Q: What does rev-vdW-DF2 give for an ordered monolayer of the thiol C8H18S (R-SH → RS* + ½ H2, R = octyl) on bare Cu(100) (5.26 molecules per nm², 2 per cell) (remark: this kind of calculation missed its lab check; without the metal adatoms that real thiolates bind; such changes were mostly too negative)?
A: The change in work function on coating is -1.75 eV.

Task: estimate the r2SCAN+rVV10 on rev-vdW-DF2 geometries result for an ordered monolayer of the carboxylic acid C12H24O2 (R-COOH → RCOO* + ½ H2, R = undecyl) on unmodified molybdenum (110) (4.77 molecules per nm², 1 per cell) (remark: this kind of calculation missed its lab check; such changes were mostly too negative; a carboxylate has bent over, and binds through its carbon too).
Answer: change in work function on coating -0.85 eV

Task: estimate the rev-vdW-DF2 result for an ordered monolayer of the thiol C12H10S (R-SH → RS* + ½ H2, R = biphenyl-4-yl) on unmodified tungsten (110) (4.04 molecules per nm², 2 per cell) (remark: this kind of calculation missed its lab check; such changes were mostly too negative).
Answer: change in work function on coating -1.66 eV

Task: estimate the rev-vdW-DF2 result for an ordered monolayer of the phosphonic acid C18H39O3P (R-PO(OH)2 → RPO3H* + ½ H2, R = octadecyl) on unmodified tantalum (110) (5.21 molecules per nm², 2 per cell) (remark: this kind of calculation missed its lab check; such changes were mostly too negative).
Answer: change in work function on coating -2.86 eV

Q: What does rev-vdW-DF2 give for an ordered monolayer of the phosphonic acid C8H19O3P (R-PO(OH)2 → RPO3H* + H*, R = octyl, H* on a surface anion) on pristine (-111) facet of monoclinic-phase ZrO2 (2.25 molecules per nm², 1 per cell) (remark: this kind of calculation missed its lab check; such changes were mostly too negative; protons moved, so the layer isn't quite the equation's product)?
A: The change in work function on coating (the step in the vacuum level, with no band bending) is -1.10 eV.

Task: estimate the rev-vdW-DF2 result for an ordered monolayer of the phosphonic acid C6H7O3P (R-PO(OH)2 → RPO3H* + ½ H2, R = phenyl) on bare Ru(0001) (3.97 molecules per nm², 2 per cell) (remark: this kind of calculation missed its lab check; such changes were mostly too negative).
Answer: change in work function on coating -2.68 eV

Task: estimate the rev-vdW-DF2 result for an ordered monolayer of the silanetriol C12H12O3Si (O-H* + R-Si(OH)3 → O-Si(OH)2R* + H2O, R = biphenyl-4-yl) on β-Si3N4(0001) with 6.0 OH and 6.0 NH per nm² (4 molecules per nm², 2 per cell) (remark: this kind of calculation missed its lab check; such changes were mostly too negative; the silanes aren't cross-linked).
Answer: change in work function on coating (the step in the vacuum level, with no band bending) -2.33 eV

Task: estimate the r2SCAN+rVV10 on rev-vdW-DF2 geometries result for an ordered monolayer of the phosphonic acid C10H6F17O3P (R-PO(OH)2 → RPO3H* + ½ H2, R = 1H,1H,2H,2H-perfluorodecyl) on unmodified silver (111) (2.78 molecules per nm², 1 per cell) (remark: this kind of calculation missed its lab check; such changes were mostly too negative).
Answer: change in work function on coating 0.95 eV